Computed values

| Formula | Space group | Functional | −ΔHf per unit mass (RPA) [kJ/g] |
|---|---|---|---|
| Hf3GeC2 | P63/mmc | derived from the RPA on formation and cohesion (on r2SCAN's orbitals) | 0.870 |
| spinel magnesium thiochromite | - | derived from the RPA on formation and cohesion (on r2SCAN's orbitals) | 3.110 |